Calculated properties

| formula | case | functional | remark | mean adsorption energy per adsorbate at 3.0 per nm² (negative values mean binding) [eV] | mean adsorption energy per adsorbate at 3.9 per nm² (negative values mean binding) [eV] |
|---|---|---|---|---|---|
| N(CH<sub>3</sub>)<sub>3</sub>-covered Al/Ru-terminated RuAl(110) | in-plane cell area 1.01 nm² | r2SCAN+rVV10//rev-vdW-DF2 | not checked against measurements; at best metastable in rev-vdW-DF2; the slab's lower magnetic state isn't used | -0.91 | -0.70 |